Calculated properties

Crystal & System & Method & Remark & Inclination of the molecular tails to the surface normal [deg] \\
\hline
bare W(110) & ordered monolayer of the alcohol C8H18O (R-OH → RO* + ½ H2, R = octyl), 4.72 molecules per nm², 1 per cell & rev-vdW-DF2 & this kind of calculation missed its lab check; such tilts were far too large & 34 \\
α-Al$_{2}$O$_{3}$ (surface orientation (0001), no adsorbates) & ordered monolayer of the thiol C12H26S (R-SH → RS* + H*, R = dodecyl, H* on a surface anion), 5.11 molecules per square nanometre, with 1 in the computational cell & rev-vdW-DF2 & this kind of calculation missed its lab check; such tilts were far too large & 31 \\